Calculated properties

- AlInGa6As8 (space group Pm): PBE+D3 (remark: doubtful: it includes the strain energy of another functional's geometry) energy of mixing from InGa3As4 and AlGa3As4 in the R3m structure -1.018 meV/atom